DFT results

GGA-PBE run on CoPd3Ni2 (Amm2) finished: DOS near EF (about ±0.2 eV) = 1.444 states/eV per atom, spin polarization P close to the Fermi level = -78.65 %, largest atomic spin magnetic moment = 2.039 μB
PBE+U run on Re2SeMoO12 (P4mm), on the lattice of Re2WMoO12 (remark: doubtful) finished: DOS near EF (about ±0.4 eV) = 0.116 states/eV per atom
GGA-PBEsol run on Li3Ni3TeO8 (R-3m), -2.4% biaxial strain in the (0001) plane finished: unit cell dimension a = 5.771 angstrom, cell parameter along the c axis = 14.74 angstrom, ρ_calc = 5.304 g/cm^3, mean nearest-neighbor separation = 1.976 angstrom, smallest first-neighbour distance of nickel = 1.954 angstrom, maximum distance from Ni to its first-shell neighbors = 2.046 angstrom
GGA-PBE run on In2Ga2SeTe3 (Fmm2), +1.2% biaxial strain in the (001) plane finished: cell volume per atom = 31 A^3/atom
DFT-LDA run on Mo2SeS3 (P3m1), -0.8% biaxial strain in the (0001) plane finished: reciprocal of the direction-averaged inverse hole effective mass = 0.878 m₀
LAK run on ErP2 (P6/mmm) finished: DOS near EF (about ±0.2 eV) = 0.868 states/eV per atom, mean Fermi velocity ⟨vF⟩ = 4.296 10⁵ m/s, spin polarization P close to the Fermi level = -57.18 %, largest atomic spin magnetic moment = 2.707 μB
GGA-PBEsol run on AlCl3, two-dimensional (2D) nanosheet, -1% biaxial strain in its plane finished: lowest optical phonon frequency at Γ (imaginary shown as negative) = 110.8 cm-1
Tersoff (force field) run on SiGe (Pnma), +1% uniaxial strain along [010] finished: energy difference ΔE with respect to the unstrained lattice = 0.931 meV per atom, longitudinal stress in uniaxial tension (+) or compression (−) = 1.411 GPa
r²SCAN+SOC run on Si5C4Ge (R3m) (remark: doubtful: the cells may differ in a second way, such as a distortion that only some of them made, so their differences needn't come from the stated change) finished: DOS near EF (about ±0.2 eV) = 0.155 states/eV per atom
PBE+D3(BJ) run on Li2TeO3 (C2/c), -2.4% biaxial strain in the (001) plane finished: maximum distance from Li to its first-shell neighbors = 1.979 angstrom, out-of-plane strain normal to (001) = 1.726 %
GGA-PBEsol run on La2MnScO6 (P4/mmm), at 3 GPa finished: DOS near EF (about ±0.2 eV) = 0.190 states/eV per atom, spin polarization P close to the Fermi level = -51.34 %
GGA-PBE run on Ca2Bi2O5 (P2_1/c) finished: electron effective mass = 0.88 m₀
GGA-PBE run on TaW2ReSe8 (Pmm2), +0.8% uniaxial strain along [001] (remark: doubtful) finished: largest atomic spin magnetic moment = 0.000 μB
PW91 run on MnN (I4/mmm) finished: magnetic moment = 0.0 Bohr magnetons per atom
SevenNet-0 (machine-learned potential) run on MgZnO2 (Cm), Cm order with 56% unlike pairs finished: formation energy from the elements = -2.1 eV/atom
PET-OMAD-S (machine-learned potential) run on MoSeTe (P63mc) (remark: doubtful: it includes the strain energy of another functional's geometry) finished: total-energy difference E − E(ordered P-6m2) = -7.679 meV per atom
GGA-PBEsol run on CaCNAs (R3m) finished: cell volume per atom = 21 A^3/atom
GGA-PBE run on BaNiOSe (Cmcm), -1% uniaxial strain along [100] finished: maximum distance from Se to its first-shell neighbors = 2.342 angstrom, average Poisson strain = 0.300 %
DFT-LDA run on PbZnSe2 (P-6m2), on the lattice of PbZnS2 finished: DOS near EF (about ±0.2 eV) = 0.356 states/eV per atom
revPBE run on HfTi3Si4 (Pm), +3% uniaxial strain along [010] finished: cell volume per atom = 16 A^3/atom
MEAM (force field) run on PtCu (P4mm), -1.5% uniaxial strain along [100] finished: energy difference ΔE with respect to the unstrained lattice = 1.487 meV per atom, longitudinal stress in uniaxial tension (+) or compression (−) = -2.419 GPa
PET-OMat-S+D3(BJ) (machine-learned potential) run on Cd2SSe (P3m1), -1% biaxial strain in the (0001) plane finished: energy difference ΔE with respect to the unstrained lattice = 1.435 meV per atom, half-trace of the in-plane stress tensor (compression negative) = -0.865 GPa
GGA-PBE run on In2YAlN4 (Cm) finished: ρ_calc = 5.507 g/cm^3, mean nearest-neighbor separation = 2.049 angstrom, unit cell dimension a = 12.80 angstrom, unit-cell edge length b = 3.505 angstrom, cell parameter along the c axis = 6.073 angstrom, lattice angle β of the conventional cell = 117.3 degrees
rev-vdW-DF2 run on AlB4N4P (Cm), at 2.5 GPa finished: unit cell dimension a = 15.91 angstrom, unit-cell edge length b = 2.718 angstrom, cell parameter along the c axis = 4.849 angstrom, ρ_calc = 2.493 g/cm^3, mean nearest-neighbor separation = 1.504 angstrom, smallest first-neighbour distance of nitrogen = 1.409 angstrom